Calculated properties

## InGaZnO4 (P2/m), interstitial F, Ga and Zn ordered in rows, charge 0, spin 1/2, about Cs symmetry, nucleus: Ga with 4 O at 1.81 to 1.86 Å, 1.81 Å from the atom with the most spin
HSE results
remark: the isotropic part lacks core polarization
gallium-69 contact hyperfine constant: -78.9 MHz
Ga-69 dipolar hyperfine constant A_dip (A∥ = A_iso + 2A_dip): 1.49 MHz

## a-SiO2 (4.1 OH/nm²), reaction Ru(chd)(CO)3 → Ru(chd)(CO)2* + CO (Ru(chd)(CO)3 = tricarbonyl(1,3-cyclohexadiene)ruthenium) at a full inhibitor layer of (dimethylamino)trimethylsilane (bound by SiMe3(NMe2) + H* → SiC3H9* + C2H7N; 2.8 per nm²), slab cell with a surface area of 1.45 nm²
optB88-vdW//r2SCAN+rVV10 results
remark: not checked against measurements; a product has no bond to the surface, and might desorb; one patch of a glass that a learned potential made; the slab has a lower form
E(separated products) − E(separated reactants): 1.23 eV